Computed values

TbPtP (F-43m) was studied in BEEF-vdW, where its magnetic moment equals 1.98 μB/atom.
SrHfF6 (R-3) was studied in r2SCAN, where its ΔEf equals -4.12 eV atom⁻¹.
Mo3S2Se4 (#8) (+2.25% equibiaxial strain in (001), other strain components zero) was studied in HSE06+D3(BJ), where its computed lowest direct band-gap energy E_dir equals 1.860 eV.
Within PBEsol, RbLiSe (#129) is found to have an a-axis length of 4.562 Å, a cell parameter along the c axis of 7.436 Å, a density ρ of 3.678 g/cm^3, a nearest-neighbor distance averaged over all atoms of 2.899 Å, a shortest bond length from Rb to its first coordination sphere of 3.398 Å and a longest Rb–neighbour distance in the first coordination sphere of 4.019 Å.
Within QSGW, RbRhS2 (#166) is found to have a computed lowest direct band-gap energy E_dir of 2.524 eV.
Within r2SCAN, Ag4CuIn3 (#156) is found to have a computed band-gap energy of 0.00 eV.
Al4N3As (Cm) was studied in PBEsol, where its atomic volume equals 13.0 Å³ per atom.
Within TPSS, L12 VPd3 (+3% [001] uniaxial strain) is found to have a magnetic moment of 0.32 μB/atom.
Ba3SrNi2Bi2O12 (P-4m2) was studied in r2SCAN, where its a-axis length equals 5.752 Å, its cell parameter along the c axis equals 8.127 Å, its density ρ equals 7.576 g/cm^3 and its nearest-neighbor distance averaged over all atoms equals 2.137 Å.
Within HSE06+D3(BJ), Zr3SSe3Te2 (#156) (biaxial ε∥ = +1.2%, (0001) plane) (remark: doubtful) is found to have a computed band-gap energy of 0.22 eV.
Sr2OsRhO6 (#148) was studied in PBEsol, where its DOS near EF (about ±0.2 eV) equals 0.370 states/eV per atom, its near-EF spin polarization equals 39.25 % and its maximum site-projected spin moment equals 1.011 μ_B.
Within r2SCAN+D3(BJ)-ATM, MgPd6Ga (#123) is found to have a ΔEf of -0.46 eV atom⁻¹.
Within BEEF-vdW, AuIn3As2S2 (#115) is found to have a lowest Γ-point phonon frequency excluding acoustic modes (imaginary reported as negative) of -32.81 cm^-1.
Cs2Rh2NiS4 (Cmme) was studied in HSE06, where its a-axis length equals 9.958 Å, its b-axis length equals 15.17 Å, its cell parameter along the c axis equals 6.123 Å, its density ρ equals 4.730 g/cm^3, its nearest-neighbor distance averaged over all atoms equals 2.504 Å and its shortest bond length from Cs to its first coordination sphere equals 3.397 Å.
Bi5As4Te (#71) was studied in PBEsol, where its DOS near EF (about ±0.2 eV) equals 0.351 states/eV per atom.
Mo5Pd (#65) (in the unit cell of Nb5Pd) was studied in r2SCAN, where its DOS near EF (about ±0.2 eV) equals 0.988 states/eV per atom.
ordered ScHf0.5Zr1.5Al3 (#5) was studied in r2SCAN, where its atomic volume equals 19.1 Å³ per atom.
MgCrH6 (#148) was studied in PBEsol+DMFT, where its highest long-lived on-site d-electron moment in the paramagnetic (PM) phase equals 2.191 μ_B and its largest instantaneous d-electron local moment equals 2.702 μ_B.
WReS4 (#187) was studied in rev-vdW-DF2, where its DOS near EF (about ±0.2 eV) equals 0.628 states/eV per atom.
Within N12, Ca2BiInS5 (#36) (at p = 2 GPa) is found to have a directionally averaged hole effective mass (harmonic mean) of 0.655 m₀.
Co3Pt7 (#12) was studied in PBEsol+DMFT, where its highest long-lived on-site d-electron moment in the paramagnetic (PM) phase equals 1.571 μ_B, its largest instantaneous d-electron local moment equals 1.896 μ_B and its quasiparticle mass renormalisation equals 2.917.
C5H4O3 (#14) (at p = 4 GPa) was studied in HSE06+D3, where its longest C–neighbour distance in the first coordination sphere equals 1.442 Å and its volume change equals -16.22 %.
MgLi2SiS4 (#1) was studied in r2SCAN, where its atomic volume equals 20.8 Å³ per atom.
Sr2RhPt3Si4 (#115) was studied in AM05, where its ΔEf equals -0.94 eV atom⁻¹.